DFT results

## Gd2GeBr2 (P-3m1)
r²SCAN+rVV10 results
in-plane (ab) electron effective mass: 0.29 m0
electron mass parallel to the c-axis: 1.2 m0

## AmCoFrS3 (Cmcm, No. 63)
r²SCAN+rVV10 results
largest on-site spin moment (sphere-integrated): 5.75 Bohr magnetons
min E(other magnetic orders) − min E(altermagnetic orders): -54 meV per magnetic atom